DFT results

At the r2SCAN+rVV10 level, flat-constrained layered hexagonal Al0.75Sc0.25N with 4.17% P substitution on the anion sublattice (stress-free, one quasi-random Al36Sc12P2N46 cell) shows an average QTAIM atomic charge of Al of 2.51 e, an average QTAIM atomic charge of Sc of 1.87 e, an average QTAIM atomic charge of N of -2.35 e and an average QTAIM atomic charge of P of -2.15 e. At the r2SCAN+rVV10 level, layered hexagonal (held flat) AlN with Ca on 25% of the cation sites and Ge on 25% of the cation sites (stress-free, one quasi-random Al24Ca12Ge12N48 cell) shows an average QTAIM atomic charge of Al of 2.50 e, an average QTAIM atomic charge of Ca of 1.42 e, an average QTAIM atomic charge of Ge of 2.01 e and an average QTAIM atomic charge of N of -2.11 e. According to r2SCAN+rVV10, sphalerite-type AlN with 2.08% Ti occupancy of the cation sites and 2.08% C occupancy of the anion sites (stress-free, one quasi-random Al47TiCN47 cell) has an average QTAIM atomic charge of Al of 2.49 e, an average QTAIM atomic charge of Ti of 1.92 e, an average QTAIM atomic charge of N of -2.48 e and an average QTAIM atomic charge of C of -2.54 e. At the r2SCAN+rVV10 level, Ga and Lu co-doped wurtzite AlN (12.5% and 12.5% of cation sites, respectively) (stress-free, one quasi-random Al36Ga6Lu6N48 cell) shows an average QTAIM atomic charge of Al of 2.50 e.